First-principles data

cubic Ir [Fm-3m], cleavage on the (100) plane, cut between atomic planes 1.92 Å apart
functional: r2SCAN
tensile stress across the cleavage plane when rigidly opened by 1.05 Å: 34.2 GPa
tensile stress across the cleavage plane when rigidly opened by 1.4 Å: 22.9 GPa
tensile stress across the cleavage plane when rigidly opened by 1.9 Å: 11.6 GPa
tensile stress across the cleavage plane when rigidly opened by 2.6 Å: 3.96 GPa
tensile stress across the cleavage plane when rigidly opened by 3.6 Å: 0.78 GPa

Rh [Fm-3m], Sn on Rh's site at the coherent twin boundary on (111)
functional: r2SCAN
Bader charge of Sn at the site nearest the fault plane: 0.89 e
nearest-neighbour distance of Sn at the site closest to the fault plane: 2.725 Å
Q_Bader(Sn), far from the fault: 0.90 e
nearest-neighbor distance of Sn far from the fault: 2.722 Å
relaxation volume Ω_rel in the bulk-like region distant from the fault: 5.4 Å3

cubic Ge [Fd-3m], recoiling Ge atom, bonded to 4 Ge, 144-atom cell at 0 K, kicked along [-1 -0.48 0.9], 16° from pointing at a bonded neighbour, on a line that passes 0.7 Å from the Ge atom 2.4 Å ahead, one trajectory after a recoil of 13.1 eV
functional: PBEsol on r2SCAN geometries
remark: not checked against measurements
E_stored (relaxed defect configuration): 4.63 eV

an isolated pair of neutral As and Os atoms, lowest electronic state found, relative to the separate atoms
functional: scalar-relativistic PBE0
remark: not checked against measurements; lacks spin-orbit coupling, which matters here
potential energy of interaction with the atoms 1.6 Å apart: 7.522 eV
potential energy of interaction with the atoms 1.8 Å apart: -0.413 eV
potential energy of interaction with the atoms 2 Å apart: -2.880 eV